{"compound": "Mg3FeAl9Si5", "space_group": "P-62m, hexagonal", "method": "r2SCAN", "root mean square atomic displacement (Si, ∥ c, 298 K) [Å]": 0.093, "298 K rms displacement ⟨u_⊥c²⟩^(1/2) of silicon atoms [Å]": 0.081}
{"compound": "CuCrZrS4", "space_group": "Cm, monoclinic", "method": "r2SCAN", "u_rms(Cu) along a at 298 K [Å]": 0.084, "b-axis RMS displacement of Cu at 298 K [Å]": 0.144, "root mean square atomic displacement (Cu, ∥ c, 298 K) [Å]": 0.135, "u_rms(Cr) along a at 298 K [Å]": 0.080, "b-axis RMS displacement of Cr at 298 K [Å]": 0.081, "root mean square atomic displacement (Cr, ∥ c, 298 K) [Å]": 0.084}
{"compound": "Ni2PdO4", "space_group": "Cmmm, orthorhombic", "method": "r2SCAN+U", "u_rms(O) along a at 298 K [Å]": 0.074, "b-axis RMS displacement of O at 298 K [Å]": 0.071, "root mean square atomic displacement (O, ∥ c, 298 K) [Å]": 0.069}
{"compound": "BaCaV2O7", "space_group": "Pnma, orthorhombic", "method": "r2SCAN", "u_rms(Ba) along a at 298 K [Å]": 0.091, "b-axis RMS displacement of Ba at 298 K [Å]": 0.142, "root mean square atomic displacement (Ba, ∥ c, 298 K) [Å]": 0.111, "u_rms(Ca) along a at 298 K [Å]": 0.109, "b-axis RMS displacement of Ca at 298 K [Å]": 0.087, "root mean square atomic displacement (Ca, ∥ c, 298 K) [Å]": 0.130}